First-principles data

When Ta (space group Im-3m) (in compression along [110], other stresses relaxed) is calculated with r2SCAN, the (V − V0)/V0 at 0.8% strain in compression is -0.2 %, the (V − V0)/V0 at 2% strain in compression is -0.6 %, the (V − V0)/V0 at 4% strain in compression is -1.0 %, the (V − V0)/V0 at 6% strain in compression is -1.2 %, the (V − V0)/V0 at 8% strain in compression is -1.3 % and the (V − V0)/V0 at 10% strain in compression is -1.3 %.
When the gas-phase dissociative ionization e⁻ + ReMe4 → ReMe3⁺ + CH3 + 2 e⁻ is calculated with r2SCAN-D4//ωB97X-D3(BJ) (remark: not checked against measurements), the 0 K thermochemical threshold energy is 8.91 eV.
We ran ωB97M-V/SMD//B3LYP-D4 with 12 explicit outer waters on the formation of [Ge(C3H2O4)(OH)4]²⁻(aq) and H⁺(aq) from [Ge(C3H2O4)(OH)3(H2O)]⁻(aq) (ligand, in any protonation state: malonate) (remark: this method missed its lab check; the method's mean absolute error on like measurements is 1.6 log units; a species often fell apart among outer waters) and found that its acid ionization constant (pK_a) at 25 °C is 5.7 and its ΔG° of reaction at 25 °C is 32.7 kJ mol⁻¹.
We ran HSE06 on r2SCAN geometries on an added Al atom in borophosphosilicate glass, 3 B + 2 P per 14 Si (charge +3, Fermi level at mid-gap, mean over cells' lowest sites) (remark: not checked against measurements; the glass is a bond-switching model) and found that its solution energy relative to an isolated Al atom is -1.56 eV.
We ran PBEsol on r2SCAN+rVV10 geometries on a proton bound to O at the 180° domain wall on (010) in polar orthorhombic (Pca21) HfO2 (with the tetragonal pattern reversed and the polar layers in register, which is locally Pbca, charge +1, defect at (0.25, 0.75, 0.25) of the non-polar parent's cell, 3-fold O site, one defect per 53 Å² of wall) (remark: not checked against measurements; uncorrected for its images' field, which can attract the wall) and found that its defect–wall interaction energy, with attraction counted as positive is 0.014 eV and its absolute energy difference between the two domains is 0.000 eV.
When the gas-phase reaction TeHEt → Te + C2H6 is calculated with ωB97M-V//PBE0-D3(BJ) (remark: not checked against measurements; the products need a change of spin), the single-step barrier height in enthalpy at 298 K is 160.6 kJ mol⁻¹, the Gibbs free energy of activation at 298 K and 1 bar (one step) is 161 kJ mol⁻¹, the Gibbs free energy of activation at 500 K and 1 bar (one step) is 162 kJ mol⁻¹ and the Gibbs free energy of activation at 700 K and 1 bar (one step) is 163 kJ mol⁻¹.
When Mg on Si's site next to Mg on Si's site in α-quartz SiO2 (space group P3221) (charge -2, atom: Mg with 5 O at 1.85 to 2.26 Å, part of the defect) is calculated with r2SCAN ΔSCF (remark: such values missed their lab check, which had only other elements; the frozen core may make Mg's shifts 10 to 20% too large), the Mg 2p binding energy minus that of magnesium substituting for silicon in charge state -2 is 1.75 eV, the initial-state contribution to the Mg 2p core-level shift relative to substitutional Mg on the Si site in charge state -2 is 1.74 eV and the core-hole screening contribution to the Mg 2p binding-energy shift with respect to substitutional Mg_Si with charge -2 is 0.01 eV.
We ran RPBE + harmonic transition-state theory on rescaled rev-vdW-DF2 geometries and vibrations on oxygen outdiffusion at the niobium (110) surface (1.6 O atoms/nm², from its most stable site 2.15 to 4.3 Å deep to that up to 2.15 Å deep) and found that its log₁₀ rate constant (s⁻¹) at 200 °C is -1.8, its log₁₀ rate constant (s⁻¹) at 300 °C is 0.8 and its log₁₀ rate constant (s⁻¹) at 400 °C is 2.6.